DFT results

crystal & case & functional & remark & result \\
\hline
Al,Sc-codoped m-Hf0.5Zr0.5O2 (P21/c), 6.25% Al and 6.25% Sc per cation site, compensating V_O on 3.12% of O sites & zero stress, one Hf14Zr14Al2Sc2O62 special quasirandom structure (SQS) & r²SCAN+rVV10 & - & effective coordination number (ECN) of Sc 5.7; average bond length of Sc 2.099 Å; effective coordination number (ECN) of O 3.3; average bond length of O 2.108 Å \\
antipolar orthorhombic (Pbca) Hf0.5Zr0.5O2 with Sc on 6.25% of the cation sites and compensating vacancies on 1.56% of the O sites & clamped to the polar phase's (001) plane at +1% biaxial strain, in its own lowest orientation, one quasi-random Hf15Zr15Sc2O63 cell & r²SCAN+rVV10 & - & effective coordination number (ECN) of Sc 6.3; average bond length of Sc 2.149 Å; effective coordination number (ECN) of Hf 6.8; average bond length of Hf 2.137 Å; effective coordination number (ECN) of Zr 6.7; average bond length of Zr 2.149 Å \\
Sc-Ta co-doped m-Hf0.5Zr0.5O2 (P21/c), 12.5 cat% Sc and 12.5 cat% Ta & zero stress, one Hf12Zr12Sc4Ta4O64 special quasirandom structure (SQS) & r²SCAN+rVV10 & - & effective coordination number (ECN) of Sc 6.4; average bond length of Sc 2.140 Å; effective coordination number (ECN) of Hf 6.7; average bond length of Hf 2.125 Å; effective coordination number (ECN) of Zr 6.7; average bond length of Zr 2.135 Å \\
m-HfO2 (space group P21/c) with substitutional Sc at 3.12% of cation sites and H at 1.56% of anion sites & zero stress, one Hf31ScO63H special quasirandom structure (SQS) & r²SCAN+rVV10 & - & effective coordination number (ECN) of Sc 6.8; average bond length of Sc 2.145 Å; effective coordination number (ECN) of Hf 6.7; average bond length of Hf 2.124 Å; effective coordination number (ECN) of O 3.5; average bond length of O 2.126 Å \\
polar orthorhombic (Pca21) ZrO2 with Sc on 6.25% of the cation sites and compensating vacancies on 1.56% of the O sites & (001) film at -2% biaxial strain, one quasi-random Zr30Sc2O63 cell & r²SCAN+rVV10 & - & effective coordination number (ECN) of Sc 6.3; average bond length of Sc 2.122 Å; effective coordination number (ECN) of Zr 6.7; average bond length of Zr 2.127 Å; effective coordination number (ECN) of O 3.4; average bond length of O 2.125 Å \\
polar orthorhombic (Pca2_1) Hf0.5Zr0.5O2, Ga on 6.25% of cation sites, Sc on 6.25% of cation sites, compensating O vacancies on 3.12% of O sites & zero stress, one Hf14Zr14Ga2Sc2O62 special quasirandom structure (SQS) & r²SCAN+rVV10 & a more distorted form of the stress-free polar phase is lower & effective coordination number (ECN) of Sc 5.7; average bond length of Sc 2.096 Å; effective coordination number (ECN) of O 3.3; average bond length of O 2.115 Å \\
Sc-Ta co-doped m-ZrO2 (P21/c), 12.5 cat% Sc and 12.5 cat% Ta & zero stress, one Zr24Sc4Ta4O64 special quasirandom structure (SQS) & r²SCAN+rVV10 & - & effective coordination number (ECN) of Sc 6.4; average bond length of Sc 2.143 Å; effective coordination number (ECN) of Zr 6.7; average bond length of Zr 2.137 Å; effective coordination number (ECN) of Ta 6.6; average bond length of Ta 2.042 Å \\
scandium- and fluorine-doped tetragonal HfO2 (space group P42/nmc) with Sc on 3.12% of the cation sites and F on 1.56% of the anion sites & zero stress, one Hf31ScO63F special quasirandom structure (SQS) & r²SCAN+rVV10 & - & effective coordination number (ECN) of Sc 6.1; average bond length of Sc 2.119 Å; effective coordination number (ECN) of Hf 6.6; average bond length of Hf 2.138 Å; effective coordination number (ECN) of O 3.3; average bond length of O 2.137 Å \\
t-phase ZrO2 (space group P42/nmc) with 6.25 cation% Sc and 6.25 cation% Nb & zero stress, one Zr28Sc2Nb2O64 special quasirandom structure (SQS) & r²SCAN+rVV10 & - & effective coordination number (ECN) of Sc 6.5; average bond length of Sc 2.171 Å; effective coordination number (ECN) of Zr 6.6; average bond length of Zr 2.151 Å; effective coordination number (ECN) of Nb 4.5; average bond length of Nb 1.943 Å \\